Q: What does rev-vdW-DF2 give for Co(CH3CH(CH3)NC(CH3)NC(CH3)CH3) adsorbed at the Co/Si-terminated (100) face of CoSi?
A: The shortest Co–Si bond length between adsorbate and surface is 2.17 Å, the minimum Co(ads)-Co(surf) bond distance is 2.53 Å, the shortest C–Si bond length between adsorbate and surface is 1.98 Å, the shortest N–Co bond length between adsorbate and surface is 1.95 Å, the d_max(C-C) within the adsorbate is 1.53 Å and the d_max(Co-N) within the adsorbate is 2.03 Å.

Q: What does rev-vdW-DF2 give for Co(CO)/CoSi2(111) (Si-terminated, Si precoverage 16.1 nm⁻²) (simulation cell of 1.12 nm² in the surface plane)?
A: The shortest Co–Si bond length between adsorbate and surface is 2.16 Å, the adsorbate Co–C bond length is 1.77 Å and the adsorbate C–O bond length is 1.16 Å.